DFT results

Q: What does PBEsol give for ZnSiN2 (I-42d)?
A: The enthalpy of formation is -0.92 eV per atom.